Simulation summary

HgPbTe₂ (P4̄m2, #115) / MACE-MPA-0 (machine-learned potential) / min. optical phonon freq. at Γ (imag. as negative) 22.78 cm^-1
AlB₅N₆ (P3m1, #156) / GGA-PBEsol / min. optical phonon freq. at Γ (imag. as negative) 154.2 cm^-1 / average ε_∞ 4.846 / n_avg (long-wavelength limit, mean over directions) 2.201 / Δn (n_e − n_o) 0.049
Co₃RuW₂ (R3̄m, #166) / PET-OMat-S (machine-learned potential) / min. optical phonon freq. at Γ (imag. as negative) -99.66 cm^-1
RuY (P6₃/mmc, #194) / HSE / min. optical phonon freq. at Γ (imag. as negative) 77.05 cm^-1
MoTaW₆ (P4/mmm, #123) / GGA-PBEsol / min. optical phonon freq. at Γ (imag. as negative) 131.0 cm^-1
Ag₂B (P6₃/mmc, #194) / MACE-MPA-0 (machine-learned potential) / min. optical phonon freq. at Γ (imag. as negative) 38.50 cm^-1
MoNi₃ (P6₃/mmc, #194) / EAM (force field) / min. optical phonon freq. at Γ (imag. as negative) -91.00 cm^-1
Ge2BiSbTe5 (P1) / PET-MAD-S 1.6 (machine-learned potential) / min. optical phonon freq. at Γ (imag. as negative) 28.89 cm^-1